Within r2SCAN, Mn2IrAl in F-43m, No. 216 is found to have an electronic density of states near the Fermi level (within about 0.4 eV) of 0.309 states/eV per atom and a largest local spin magnetic moment μ_spin of 4.010 μ_B.
Within PBEsol+SOC, Cr2FeAl(110) in F-43m, No. 216 (4.0 Å thick film) (remark: doubtful) is found to have a surface energy γ of 2.38 J/m^2.
Within r2SCAN, a vanadium-for-Ti substitution (site 2 of 2) in TiTaC2 in P2/m, No. 10 (1/6 substitution) is found to have a lattice parameter a of 5.374 Å, a cell length b of 3.108 Å, a lattice constant c of 7.610 Å, a ⟨d_NN⟩ (dopant site, 6-fold coordination) of 2.164 Å and a relative change in volume per atom of -0.909 %.
Within LC-ωPBE, Ge substituting for Ga (site 1 of 4) in Ga4Al3As6Sb in R3m (1 in 12) (remark: doubtful) is found to have a calculated widest DOS gap near the Fermi level E_F of 0.667 eV, a total magnetic moment per cell of 0.500 μ_B and a largest local spin magnetic moment μ_spin of 0.055 μ_B.
A neutral V(Ca) center in antiperovskite Ca3TlN (40-atom host supercell, chemical potentials taken from the elemental phases) was studied in PET-OMat-S (machine-learned potential), where its defect formation enthalpy ΔH_f equals 2.50 eV.
Within r2SCAN+D3(BJ), a neutral Al(As) center in In4AlP3As2 in Imm2, No. 44 (30-atom host supercell, chemical potentials taken from the elemental phases) (remark: doubtful: it includes the strain energy of another functional's geometry) is found to have a defect formation enthalpy ΔH_f of 3.26 eV.
Cd substituting for Cu in Pt7Cu in Fm-3m (1 in 4) was studied in rev-vdW-DF2 (remark: doubtful: it includes the strain energy of another functional's geometry), where its substitution energy equals -0.30 eV.
Within PBEsol, a 2D sheet of Na2PdCl6 in R-3, No. 148 (number of layers: 4) is found to have an ionization potential (IP) of 7.70 eV.
MgScRhZn(110) in F-43m, No. 216 (4.5 Å thick film) was studied in HSE06 (remark: doubtful: it includes the strain energy of another functional's geometry), where its surface energy γ equals 1.16 J/m^2.
Zn substituting for In (next to 12 Cu, 3 Hf and 1 In) in HfCu8In3 in Cm (1 in 9) was studied in optPBE-vdW, where its electronic density of states near the Fermi level (within about 0.4 eV) equals 0.256 states/eV per atom.
Within PBEsol, a Sb(Se) center (site 3 of 4) in Nb2WReSe8 in Pmm2, No. 25 (1/16 substitution) is found to have an electronic density of states near the Fermi level (within about 0.4 eV) of 0.459 states/eV per atom, a total magnetic moment per cell of 0.000 μ_B and a largest local spin magnetic moment μ_spin of 0.000 μ_B.
Within PBEsol, SrCuRhSb2(100) in P4/nmm, No. 129 (6.8 Å thick film) is found to have an electronic density of states near the Fermi level (within about 0.2 eV) of 0.532 states/eV per atom.